Simulation summary

According to r²SCAN, Pb replacing Sb (7-fold site) in Ir3Ge7-type molybdenum antimonide (1 in 28) (remark: doubtful) has a density of states within about 0.4 eV of the Fermi energy of 0.730 states/eV per atom.
At the GGA-PBEsol level, NbTiGe$_2$ [Cmmm, #65] shows a density of states within about 0.4 eV of the Fermi energy of 0.577 states/eV per atom.